DFT-PBEsol gives a (100)-oriented SnNbTa surface (I4mm, no. 107) (5.3 Å thin film) a specific surface energy of 2.35 J/m^2.
EAM (force field) predicts that a (11-20)-oriented NiCoMo surface (P3m1, no. 156) (3.9 Å thin film) has a specific surface energy of 2.06 J/m^2.
EAM (force field) predicts that the (11-20) surface of NiAgCu4 (P-3m1) (7.8 Å film) has a specific surface energy of 1.46 J/m^2.
HISS predicts that a (010)-oriented YHOSe surface (P2_1/m, no. 11) (11.8 Å thin film) (remark: doubtful: it includes the strain energy of another functional's geometry) has a specific surface energy of 0.68 J/m^2.
DFT (r2SCAN) predicts that a (110)-oriented TcV surface (Pm-3m, no. 221) (8.5 Å thin film) has a specific surface energy of 3.24 J/m^2.
hybrid DFT (HSE06) gives a (11-20)-oriented Ga3ZnY2 surface (P3m1, no. 156) (8.7 Å thin film) (remark: doubtful: it includes the strain energy of another functional's geometry) a specific surface energy of 1.25 J/m^2.
MACE-MPA-0 (machine-learned potential) gives a (100)-oriented Al3Ni3Co surface (Imm2, no. 44) (4.0 Å thin film) a specific surface energy of 1.85 J/m^2.
PET-OMAD-S (machine-learned potential) gives a (100)-oriented AlZn2Mg2 surface (P4/mbm, no. 127) (6.6 Å thin film) a specific surface energy of 0.96 J/m^2.
CHGNet 0.3.0 (machine-learned potential) gives a (010)-oriented Cu6Ag surface (Immm, no. 71) (7.0 Å thin film) a specific surface energy of 0.95 J/m^2.
hybrid DFT (HSE06) gives a (001)-oriented PdCs2H2 surface (Pnnm, no. 58) (13.6 Å thin film) a specific surface energy of 0.17 J/m^2.
N12 predicts that a (100)-oriented Al2Au2Sr surface (P4/nmm, no. 129) (8.9 Å thin film) (remark: doubtful: it includes the strain energy of another functional's geometry) has a specific surface energy of 1.01 J/m^2.
hybrid DFT (HSE06) gives the (10-10) surface of AlSiO3 (P-31m) (8.2 Å film) a specific surface energy of 1.44 J/m^2.